First-principles data

hybrid DFT (HSE06) gives hydrogen in an interstitial position in zinc-blende SiGe (F-43m) (an ordered alloy, charge 0, spin 1/2, about C3v symmetry, nucleus: Ge with 4 Si at 2.40 to 2.42 Å, 4.0 Å from the atom with the most spin, mean of 3 alike) (remark: this charge is never the stable one; probably depends on the cell's size; sensitive to the k-mesh; the isotropic part lacks core polarization) a ⁷³Ge hyperfine principal value A_1 (ordered by increasing magnitude) of -1.25 MHz, a ⁷³Ge principal hyperfine coupling constant of intermediate magnitude of -1.40 MHz and a germanium-73 hyperfine interaction along the principal axis of strongest coupling of -6.69 MHz.

hybrid DFT (HSE06) gives the hydrogen–vacancy complex (H_i–V_Ge) in argutite (GeO2) (charge -2, spin 1/2, about Cs symmetry, nucleus: Ge with 6 O at 1.78 to 1.95 Å, 3.37 Å from the atom with the most spin, mean of 2 alike) (remark: the isotropic part lacks core polarization) a ⁷³Ge hyperfine principal value A_1 (ordered by increasing magnitude) of 0.70 MHz, a ⁷³Ge principal hyperfine coupling constant of intermediate magnitude of 0.91 MHz and a germanium-73 hyperfine interaction along the principal axis of strongest coupling of 0.96 MHz.